Calculated properties

At the optB88-vdW//rev-vdW-DF2 level, the reaction Ir(EtCp)(chd)* + O* → Ir(cyclo[CH2CHCHCHCHCH])(EtCp)* + OH* on Ir(211) precovered with 7.7 O per nm² (1.82 nm² cell, chd: 1,3-cyclohexadiene) (remark: the same calculation in rev-vdW-DF2 missed its lab check on clean surfaces' barriers; an adsorbate's ring lies on the surface, and has nearly left its metal) shows an activation barrier from the separately adsorbed reactants of 1.07 eV. According to rev-vdW-DF2, the reaction NH* + O* → OH* + N* on Rh(100) (remark: this method missed its lab check) has an activation barrier from the separately adsorbed reactants of 1.09 eV. At the r2SCAN+rVV10//rev-vdW-DF2 level, the reaction Hf(CH3O)(MeCp)2N* + H* → Hf(MeCp)2N* + CH3OH* on Hf/N-terminated HfN(100) (remark: the same calculation in rev-vdW-DF2 missed its lab check; a much lower path may exist) shows an activation barrier from the separately adsorbed reactants of 3.00 eV.